Computed values

Crystal	Case	Method	Remark	Thermodynamic charge-state transition energy (0/-1) from the top of the silicon valence band [eV]
normal Si-Si bond with added chlorine near the Si(001)/SiO₂ interface in model 2	1.9 Å from interface 1 on the Si side	HISS	one site in one model; a metastable level in HSE06; the passivant doesn't stay bonded at the defect; a lower state of another sort isn't counted; the same calculation in HSE06 missed its lab check	0.51